We ran DFT-PBEsol on TiO2 in the rutile structure ((110) film clamped to the lattice of SnO2, space group Ima2, the ideal rutile cell's axes a ≤ b) (remark: the same calculation in PBEsol on the r2SCAN+rVV10 structure missed its lab check) and found that its electronic dielectric constant along a is 6.84, its optical dielectric constant along the b axis is 6.84 and its optical dielectric constant along the c axis is 6.67.
When the reaction Si(CH3)2(N(C(CH3)(NCH3))(CH3))* → Me-amd* + Si(CH3)2* on Ir(111) (Me-amd: N,N'-dimethylacetamidinate) is calculated with RPBE//rev-vdW-DF2 (remark: not checked against measurements), the surface reaction energy ΔE, each adsorbate in its own cell is -0.74 eV.
We ran RPBE//r2SCAN+rVV10 on the etch step F(g) → F (on the site's own Ge), with none of the surface's bonds parted (the first reaction of F• near the Ge-Ge back bond of (*Ge)2GeF2; once the site has reacted with 1 F2) on Si0.5Ge0.5(100)-(2×1), with one F on each dimer atom (1.22 nm² cell) (remark: r2SCAN+rVV10 missed its lab check on barriers; a barrierless path may exist; another bond may react more easily; its electronic state is in doubt; one random arrangement of the alloy; semilocal DFT tends to lower or remove radicals' barriers; the etchant has already bound at the start; the saddle covers only part of the step; the saddle may be that of another motion) and found that its Eb,rev is 0.24 eV.
When cyclo[C(CH)CHCHCHCHCH]* + * → cyclo[C(C)CHCHCHCHCH]* + H* over Mo(110) is calculated with RPBE//rev-vdW-DF2, the activation energy from the adsorbed reactant is 0.61 eV.